Calculated properties

formula  symmetry  system  theory  remark  result  measured
Sr₃Ag₂ intermetallic  P4/mbm  -  DFT (r2SCAN)  -  compression modulus 25 GPa  -
copper telluride (Cu₃Te₂)  P2₁/m  (100) facet  DFT (r2SCAN)  -  r2SCAN-calculated hydrogen adsorption energy ΔE_H 0.717 eV; DFT-r2SCAN CO adsorption energy -0.56 eV; r²SCAN adsorption energy difference ΔE_H − ΔE_CO 1.27 eV  -
(111)-oriented L21 Ni₂NbSn surface  -  no spin  DFT (LDA)  -  electron work function 4.99 eV  -
lanthanum gallium aluminum oxide (La₈GaAl₇O₂₄)  R-3  (11-20) facet, against: InP  band alignment (HSE06, as a correction to r2SCAN)  about 1.0 eV less on a face of like energy  valence-band discontinuity ΔEv seen by holes from InP (HSE06 hybrid functional) 1.92 eV; HSE06 limiting barrier height from InP at the most stable surface 1.92 eV  -
La3Cu4Ge4  Immm  (114) surface  DFT (r2SCAN)  -  surface energy 1.15 J/m2  -
Ho₂TaPt₉ intermetallic  P4/mmm  -  DFT (r2SCAN)  4f moments left out  net magnetization 0.00 μB/atom  -
Na2Zn2S3  C2/c  -  r2SCAN+rVV10  -  G-modulus 23 GPa; elastic modulus 60 GPa  -
Sc4CoRu3  I4/mmm  -  DFT (r2SCAN)  -  G-modulus 59 GPa; elastic modulus 154 GPa  -
La₄SeBr₅  C2/m  -  DFT (r2SCAN)  -  atomic volume 33.5 Å^3/atom  -
Pb3SnTe4  Pm-3m  (100) surface  r2SCAN+rVV10  -  semilocal EA 3.69 eV; ionization potential (semilocal DFT) 3.90 eV  -
ScZrCN  R3m  -  DFT (r2SCAN)  -  net magnetization 0.00 μB/atom  -
CuCdAlTe3  I-42d  -  r2SCAN+rVV10  no self-trapped carrier was found  hole self-trapping energy 0.00 eV  -
molybdenum carbide (Mo₅C₂)  C2/c  (100) facet  DFT (r2SCAN)  -  surface energy 2.47 J/m2  -
neodymium nickel germanide (NdNi₂Ge₂)  I4/mmm  (001) facet  DFT (r2SCAN)  -  r2SCAN-calculated sulfur adsorption energy ΔE_S -3.04 eV  -
Ti₃Al₅ intermetallic  P4/mmm  no spin  DFT (r2SCAN)  -  ρ 3.64 g/cm3; cohesive energy 4.40 eV per atom; total DOS at the Fermi energy 0.592 per eV per atom  -
magnesium indium fluoride (MgInF₅)  C2/c  -  DFT (r2SCAN)  -  static k value 7.3  -
lanthanum ruthenium arsenide (La₅Ru₁₉As₁₂)  P-62m  -  DFT (r2SCAN)  -  net magnetization 0.00 μB/atom  -
Zr₆Mn₇ intermetallic  C2/m  (112) facet  DFT (r2SCAN)  -  electron work function 3.65 eV  -
scandium niobium vanadium oxide (Sc₇NbV₈O₃₂)  C2  -  DFT (r2SCAN)  -  net magnetization 0.00 μB/atom  -
Ba4Sc3O10  I4/mmm  -  DFT (r2SCAN)  -  elongation of the equilibrium morphology 1; equilibrium crystal shape (ECS) flatness 1.32; Wulff-shape surface energy Σγ_hkl A_hkl/ΣA_hkl 0.648 J/m2; energy of formation of a 5 nm nanocrystal -2.945 eV per atom; degree of sphericity of the equilibrium crystal habit 0.89  -
CaLaMgSbO6  Pc  -  hybrid DFT (HSE06)  -  ΔEf -2.68 eV per atom  -
La2Ni3IrGe4  P4mm  -  DFT (r2SCAN)  −2.18 eV on another face  r2SCAN-calculated fluorine adsorption energy ΔE_F -1.509 eV  -
neodymium manganese gallium oxide (Nd₂MnGaO₆)  P2₁/c  (11-3) facet  DFT (r2SCAN)  4f levels left out  valence band maximum below the vacuum level 5.30 eV  -
ordered Mg₀.₇₅Zn₀.₂₅O  Cm  -  DFT (r2SCAN)  -  atomic volume 11.8 Å^3/atom  -
strontium zinc oxide (SrZnO₂)  Pnma  -  derived from HSE06, and from the study of self-trapping (r2SCAN+rVV10, with the carrier's self-interaction removed), with any spin-orbit correction  -  calculated separation of the self-trapped hole level from the CBM (any SOC correction included in the gap) 3.25 eV  -
lithium fluoride (LiF)  -  (100) facet  r2SCAN+rVV10  -  surface energy 0.54 J/m2  surface energy = 0.34 J/m² ((100) face, 298 K)
LaGaSn intermetallic  P3m1  -  r2SCAN+rVV10  -  G-modulus 42 GPa; elastic modulus 104 GPa  -
InSiS₃  P-31m  temperature: 300, carriers: electrons, doping: 19  AMSET in r2SCAN with spin-orbit coupling  -  n-type carrier mobility at 300 K computed with AMSET 160 cm2/V·s; AMSET-predicted Seebeck coefficient α at 300 K for 10¹⁹ cm⁻³ electron doping -133 μV K⁻¹; (S²σ)_max (n-type, T = 300 K, AMSET) 5.2 μW/(cm K²)  -
ScGeTe₃  P-31m  neutral germanium vacancy defect, Ge-rich  r2SCAN+rVV10  -  formation energy E_f 1.67 eV  -
Sr11LaFe6Mo6O36  P1  interstitial Co  r2SCAN+U  -  binding energy of a single interstitial Co atom -3.30 eV; partial atomic volume of a single added Co atom 17.7 Å³; Δμ_tot of the cell upon incorporation of a single Co atom -1 μ_B  -
yttrium zirconium germanide (Y₂Zr₃Ge₄)  Pnma  (100) facet  r2SCAN+rVV10  -  electron work function 3.42 eV  -
cobalt rhodium oxide (CoRh₂O₄)  Fd-3m  -  r2SCAN+U  -  atomic volume 11.1 Å^3/atom  -